{"compound": "cubic Si", "space_group": "Fd-3m", "system": "Si-site Zr impurity at the 90-degree Shockley partial dislocation, Burgers vector 1/6⟨112⟩, line along ⟨110⟩, glide plane (111), core structure: glide set, with the single-period reconstruction, one defect per 15.4 Å of line", "method": "HSE06 on r²SCAN geometries", "remark": "not checked against measurements", "most stable charge state (at the core, Fermi level at mid-gap) [e]": 0.00, "most stable charge state (in the bulk, Fermi level at mid-gap) [e]": 0.00, "transition level above the bulk valence band (0/-2, at the core) [eV]": 0.90}
{"compound": "SiC", "space_group": "P63mc", "system": "Ga on Si's site at the Si core of the basal 90° Shockley partial, 4H polytype, Burgers vector 1/3⟨1-100⟩, line along ⟨11-20⟩, glide plane (0001), core structure: glide set, with the single-period reconstruction, one defect per 12.3 Å of line", "method": "HSE06 on r²SCAN geometries", "remark": "not checked against measurements", "most stable charge state (at the core, Fermi level at mid-gap) [e]": -1, "most stable charge state (in the bulk, Fermi level at mid-gap) [e]": -1, "transition level above the bulk valence band (+1/-1, at the core) [eV]": 1.47, "transition level above the bulk valence band (0/-1, in the bulk) [eV]": 0.17}